DFT results

[ωB97X-D3(BJ)] the transition state of the gas-phase protolysis GeH4 + PH3 → GeH3PH2 + H2, singlet path: length of the forming H–H bond = 1.12 Å, H-H Mayer bond order (forming bond) = 0.33
[ωB97X-D3(BJ)] transition state of the gas-phase silylation NbH3Cp2 + SiH4 → NbH2(SiH3)Cp2 + H2, singlet path: length of the forming H–H bond = 1.19 Å, H-H Mayer bond order (forming bond) = 0.24
[ωB97X-D3(BJ)] transition state of the gas-phase protolysis WH(CH3O)Cp2 + CH3OH → W(CH3O)2Cp2 + H2, singlet path: length of the forming H–H bond = 1.04 Å, H-H Mayer bond order (forming bond) = 0.42
[ωB97X-D3(BJ)] reactant complex of the gas-phase protolysis WH2Cp2 + CH3CH(CH3)OH → WH(CH3CH(CH3)O)Cp2 + H2, singlet: interatomic distance for the H-H bond made in the reaction = 1.93 Å, H–H Mayer bond order (bond formed in the reaction) = 0.04